Calculated properties

Formula	Symmetry	Case	Theory	Remark	Specific surface energy [J/m²]
IrB3 (11-20)	P6_3/mmc, hexagonal	5.8 Å film	PET-OMat-S (machine-learned potential)	-	2.05
Co8Si (110)	I4/mmm, tetragonal	5.2 Å film	GGA-PBEsol	-	3.14
Sc4AgZn5 (110)	P4/mmm, tetragonal	9.3 Å film	HSE	doubtful: it includes the strain energy of another functional's geometry	1.29
BaSr3Zn2 (110)	C2/m, monoclinic	4.3 Å film	HSEsol	doubtful: it includes the strain energy of another functional's geometry	0.48
MgTiO3 (100)	P-1, triclinic	15.1 Å film	GGA-PBEsol	-	0.83
AgAlSe2 (11-20)	P3m1, trigonal	7.4 Å film	HSE	-	-0.09
Na5H4F	C2/m	(110) surface, 9.5 Å film	optB88-vdW	doubtful: it includes the strain energy of another functional's geometry	0.71
Au8CuGe2 (010)	C2/m, monoclinic	16.0 Å film	DFT-LDA	doubtful: it includes the strain energy of another functional's geometry	1.39
HfIr8	I4/mmm	(110) surface, 11.6 Å film	DFT-LDA	doubtful: it includes the strain energy of another functional's geometry	3.56
RhNi4 (110)	I4/m, tetragonal	11.9 Å film	r2SCAN+rVV10	doubtful: it includes the strain energy of another functional's geometry	2.94
Li3CuCl4 (11-20)	R3m, rhombohedral	5.7 Å film	MACE-MPA-0 (machine-learned potential)	-	0.17
Ir3Zn7	C2/m	(100) surface, 20.0 Å film	HSE	doubtful: it includes the strain energy of another functional's geometry	1.81
Zr3Sn (111)	Pm-3m, cubic	12.7 Å film	r²SCAN	-	1.46
Hf3NbCN2 (100)	I4mm, tetragonal	4.5 Å film	MACE-MPA-0 (machine-learned potential)	-	1.75
YVN2 (11-20)	P6_3/mmc, hexagonal	7.7 Å film	r²SCAN	doubtful	1.91
InGa4Sb5	Imm2	(100) surface, 8.8 Å film	GGA-PBEsol	-	0.53
Sc3Zn4Si2 (10-10)	P-62m, hexagonal	5.6 Å film	PET-OMat-S (machine-learned potential)	-	1.52
Ag3GaAl2 (010)	Pmmn, orthorhombic	8.7 Å film	DFT-LDA	doubtful: it includes the strain energy of another functional's geometry	1.12
La4Ag3Cu (110)	P4/mmm, tetragonal	7.8 Å film	HSE	doubtful: it includes the strain energy of another functional's geometry	0.80
TiV2Mn (100)	Immm, orthorhombic	4.4 Å film	BEEF-vdW	doubtful: it includes the strain energy of another functional's geometry	2.54
AuAg (10-11)	P-3m1, trigonal	9.6 Å film	LDA (VWN)	doubtful: it includes the strain energy of another functional's geometry	1.29
CoNi3	R-3m	(10-10) surface, 4.9 Å film	r²SCAN	-	2.53
Al2CO (110)	I-42d, tetragonal	9.4 Å film	GGA-PBEsol	-	1.99
Zr2TaMoC4	R3m	(11-20) surface, 4.8 Å film	HSE	doubtful: it includes the strain energy of another functional's geometry	3.30